First-principles data

crystal  symmetry  system  method  remark  result  measured
BaLa2TiO6  R3  -  PBEsol  -  D_calc 5.915 g/cc; average nearest-neighbour interatomic distance 2.118 Å; lattice constant a 5.969 Å; unit-cell parameter c 15.26 Å; mean Ba-site bond distance (CN = 6) 2.689 Å  -
HI  Cmc21  pressure: 1 GPa  HSE06+D3  -  calculated lowest direct bandgap 4.877 eV  -
CrPd4  I4/m  -  AM05  not the ground state  mean density of states in a window of roughly ±0.2 eV centred on E_F 1.384 states/eV per atom; spin polarization P close to the Fermi level 63.04 %; largest single-site spin moment (m_max) 2.957 Bohr magnetons  -
ordered AlSe0.5S0.5  R3m  -  r2SCAN+D3(BJ)  -  calculated lowest direct bandgap 2.815 eV  -
LiTlGeF6  P312  -  HSE06  -  calculated lowest direct bandgap 6.571 eV  -
AgGeSeS2  C2/m  biaxially strained by +3% in the (001) plane  LDA  -  mean density of states in a window of roughly ±0.2 eV centred on E_F 0.605 states/eV per atom  -
CsInS2  R-3m  -  PBEsol  doubtful  reciprocal of the direction-averaged inverse hole effective mass 0.683 mₑ  -
PbSi4C5  I-4  -  r2SCAN  -  volume per atom 12 A^3/atom  -
Sn2GeS5Se  P3m1  -  HSE06  -  calculated lowest direct bandgap 1.366 eV  -
antiperovskite Cr3PtN  -  -  revTPSS  not the ground state; doubtful  mean density of states in a window of roughly ±0.2 eV centred on E_F 1.424 states/eV per atom  -
Au2Ag8InSn  Cm  -  PBEsol  -  mean density of states in a window of roughly ±0.4 eV centred on E_F 0.274 states/eV per atom; Hill-averaged shear modulus G_H 29.38 GPa; E_VRH 81.08 GPa; largest normal-mode wavenumber at the simulation cell's Brillouin-zone center 179.2 cm^-1; AuAg4Sn–AuAg4In mixing energy (Amm2 endmembers as reference) 0.087 meV atom⁻¹; polycrystalline Poisson's ratio ν (Hill average) 0.380  -
Ra2LaPO6  Fm-3m  -  PET-MAD-S 1.6 (machine-learned potential)  -  Hill-averaged shear modulus G_H 67.62 GPa; E_VRH 175.5 GPa; polycrystalline Poisson's ratio ν (Hill average) 0.297; polycrystalline longitudinal sound velocity 5.320 km s⁻¹; transverse elastic wave velocity in the polycrystal 2.857 km s⁻¹; elastic-constant Debye temperature T_D 390.5 K  -
Ta3Pd2  I4/mmm  biaxially strained by +2% in the (001) plane  r2SCAN+SOC  -  mean density of states in a window of roughly ±0.2 eV centred on E_F 0.712 states/eV per atom; mean in-plane normal stress in the tension-positive convention 5.433 GPa  -
As5P3  P1  -  rVV10  -  calculated band-gap energy 0.0 eV  -
CdIn2S4  P-42m  -  N12  -  static dielectric constant 9  CdIn2S4 (Fd-3m): static permittivity = 17
Ir3Rh  Pm-3m  -  PBEsol+DMFT  -  max. long-lived d moment (PM state) 0.069 Bohr magnetons; maximum instantaneous local moment of a d shell 1.285 Bohr magnetons; mass enhancement m*/m 1.034  -
TaNbVN3  Amm2  -  vdW-DF-cx  -  mean density of states in a window of roughly ±0.2 eV centred on E_F 0.139 states/eV per atom  -
RbCu2AgTeSe  Cm  -  HSE06  -  calculated band-gap energy 2.4 eV  -
Y3SbSe2  Immm  using the Y3SbTe2 cell parameters  r2SCAN  -  mean density of states in a window of roughly ±0.2 eV centred on E_F 0.514 states/eV per atom  -
Ge2N2O  I4/mmm  -  r2SCAN  -  D_calc 4.774 g/cc; average nearest-neighbour interatomic distance 1.829 Å; lattice constant a 3.664 Å; unit-cell parameter c 9.808 Å; mean Ge-site bond distance (CN = 5) 1.921 Å  -
Fe3Ir4Ga  P4/mmm  -  r2SCAN  without LO-TO splitting  maximum zone-center phonon frequency (no LO-TO splitting) 289 cm^-1  -
Ta6AgAu3  Amm2  -  SCAN+rVV10  -  calculated band-gap energy 0.0 eV  -
Au4CuGa  Cmmm  -  SCAN+rVV10  doubtful: it includes the strain energy of another functional's geometry  formation energy per atom -0.1 eV/atom  -
ordered ZnSe0.5Te0.5  Pmm2  -  PBEsol  without LO-TO splitting  maximum zone-center phonon frequency (no LO-TO splitting) 223 cm^-1  -
CuIn2SnBi  P3m1  -  OFR2  -  calculated band-gap energy 0.0 eV  -
B2PAs  I-42d  -  HISS  -  calculated lowest direct bandgap 2.431 eV  -
TaNi2  Fd-3m  -  LDA  doubtful: it includes the strain energy of another functional's geometry  formation energy per atom -0.3 eV/atom  -
VCo3Al2  P4/mmm  [001] axis strained by +2.4%, remaining dimensions unchanged  LDA (VWN)  -  total magnetic moment per atom 0.2 μB/atom  -
InSiS3  C2/m  -  rVV10  -  lattice constant a 11.85 Å; b lattice parameter 3.571 Å; unit-cell parameter c 10.88 Å; D_calc 3.468 g/cc; average nearest-neighbour interatomic distance 2.234 Å; interaxial angle β in the conventional cell 96.17 deg  -
Y4GeO8  C2/m  -  MACE-MPA-0 (machine-learned potential)  -  Hill-averaged shear modulus G_H 50.95 GPa; E_VRH 134.9 GPa; polycrystalline Poisson's ratio ν (Hill average) 0.324; polycrystalline longitudinal sound velocity 6.307 km s⁻¹; transverse elastic wave velocity in the polycrystal 3.217 km s⁻¹; elastic-constant Debye temperature T_D 440.8 K  -
Ni2InSb  P-6m2  -  PET-OMat-S (machine-learned potential)  -  Hill-averaged shear modulus G_H 37.03 GPa; E_VRH 99.64 GPa; C11 140.7 GPa; C12 99.53 GPa; C13 81.57 GPa; C33 160.5 GPa  -
Au2In2B  Immm  -  r2SCAN  -  mean density of states in a window of roughly ±0.2 eV centred on E_F 0.282 states/eV per atom  -